DFT results

hybrid DFT (HSE06) gives neutral interstitial B in Ti3ZnN in Pm-3m, No. 221 (35-atom cell) an electronic density of states near the Fermi level (within about 0.4 eV) of 0.444 states/eV per atom.
DFT-PBEsol predicts that substitutional O on the N site in Mo3N2 in R-3m, No. 166 (1 in 14) has an electronic density of states near the Fermi level (within about 0.4 eV) of 0.560 states/eV per atom.
SOGGA gives substitutional Ga on the Cd site in CdBi2 in I4122, No. 98 (1 in 8) an electronic density of states near the Fermi level (within about 0.4 eV) of 0.210 states/eV per atom.
DFT (r2SCAN) gives 6H-BaFeO3 in P63/mmc an electronic density of states near the Fermi level (within about 0.4 eV) of 0.231 states/eV per atom, a degree of spin polarisation around EF of -90.75 % and a largest local magnetic moment (spin contribution) of 3.764 Bohr magnetons.
hybrid DFT (HSE06) predicts that La2PdCu3As4 in P-4m2 has an electronic density of states near the Fermi level (within about 0.4 eV) of 0.240 states/eV per atom.
hybrid DFT (HSE06) gives a neutral Ag interstitial in AuAg12Sn6 in R-3 (38-atom cell) an electronic density of states near the Fermi level (within about 0.4 eV) of 0.240 states/eV per atom.
hybrid DFT (HSE06) predicts that O substituting for N in Ti3GaN2 in P63/mmc (1 in 16) has an electronic density of states near the Fermi level (within about 0.4 eV) of 0.362 states/eV per atom.
DFT (r2SCAN) gives Au3Zn in R-3m, No. 166 an electronic density of states near the Fermi level (within about 0.4 eV) of 0.261 states/eV per atom.
rMS-RPBEl gives Si substituting for Al in Nb4AlC2P in P-6m2 (1 in 4) an electronic density of states near the Fermi level (within about 0.4 eV) of 0.371 states/eV per atom.
hybrid DFT (HSE06) predicts that substitutional Al on the B site (4-fold site) in VB3 in C2/m, No. 12 (1 in 18) has an electronic density of states near the Fermi level (within about 0.4 eV) of 0.152 states/eV per atom.
hybrid DFT (HSE06) predicts that a neutral La antisite on the Co site (6-fold site) in La3Co2In4 in P3, No. 143 (27-atom cell) has an electronic density of states near the Fermi level (within about 0.4 eV) of 0.501 states/eV per atom.
WC gives SnGe3C2 in P3m1 an electronic density of states near the Fermi level (within about 0.4 eV) of 0.159 states/eV per atom.